Simulation summary

1. HfRuRhIn (F-43m), neutral Rh-on-Hf antisite defect (Rh_Hf), 32-atom simulation cell, with respect to the elemental phases: LDA (remark: doubtful: it includes the strain energy of another functional's geometry) formation energy 3.44 eV
2. Y4ScS4 (I4/m), (100) facet, d_slab = 8.4 Å: HSE06 calculated bandgap energy 0.00 eV
3. pyrochlore Ca2Ta2O7, P on the O site (P_O) (next to 2 Ta), 1 of 28 replaced: PBEsol substitution energy 8.09 eV
4. ScRuIn (I4mm), (110) facet, d_slab = 4.7 Å: r2SCAN mean NN distance 2.576 Å, separation of the film's two opposite outermost atomic planes 2.602 Å, separation of the closest pair of atoms 2.474 Å
5. Ba3RhC3N3 (P63/m): HSE06 calculated smallest valence-to-conduction band gap at the same k-point 1.541 eV
6. Ti3FeN (Cmcm): PBEsol elastic-constant Debye temperature TD 609.3 K
7. Ga8BiSe7 (P-3m1), intermediate pair: r²SCAN+D3(BJ)-ATM (remark: doubtful: the cell, or its vacuum, may be too small for this result) pair interaction energy E_int (negative values indicate attraction) -0.158 eV
8. Zn8SSe7 (Cm), neutral S-on-Se antisite defect (S_Se) (site 5 of 5), 32-atom supercell: r2SCAN average outward breathing displacement of the defect's nearest neighbours -0.086 Å, maximum host-atom displacement 0.091 Å
9. SrLa2P2N6 (P-1), neutral missing La atom (v_La), 33-atom simulation cell, with respect to the elemental phases: SG4 (remark: doubtful: it includes the strain energy of another functional's geometry) formation energy 6.58 eV
10. α-BeO, P on the O site (P_O), 1 of 36 replaced: PBEsol M_tot per cell 1 Bohr magnetons, maximum spin magnetic moment on a single atom 0.287 Bohr magnetons
11. Nb2VIr5 (Amm2): PET-OMat-S (machine-learned potential) Voigt–Reuss–Hill shear modulus 135.5 GPa, polycrystalline Young's modulus (Hill) 348.8 GPa, highest Γ-point phonon frequency of the simulation cell 257.8 cm⁻¹, enthalpy of mixing ΔH_mix from the Amm2 end members V3Ir5 and Nb3Ir5 -28.66 meV/atom, VRH Poisson's ratio 0.287, longitudinal sound velocity vl (polycrystalline) 5.257 km/s
12. VSnS2Se2 (Pm): LDA (remark: doubtful: it includes the strain energy of another functional's geometry) heat of formation -0.54 eV/atom
13. RuNi4Al5 (P4/mmm), Pb on the Al site (Pb_Al) (site 3 of 3), 1 of 20 replaced: PET-MAD-S 1.6 (machine-learned potential) substitution energy 3.00 eV
14. TaRhAl2 (P4/mmm), W on the Ta site (W_Ta), 1 of 8 replaced: r2SCAN near-Fermi-level density of states (DOS, window half-width ≈ 0.4 eV) 0.326 states/eV per atom
15. ScAsO3 (R3m): SOGGA11 direction-averaged hole mass mh (harmonic mean) 4.804 m_0, Voigt–Reuss–Hill shear modulus 17.99 GPa, polycrystalline Young's modulus (Hill) 49.40 GPa, c11 143.6 GPa, c12 72.69 GPa, c13 34.10 GPa
16. Sc4Au3In (R-3m): OFR2 near-Fermi-level density of states (DOS, window half-width ≈ 0.4 eV) 0.771 states/eV per atom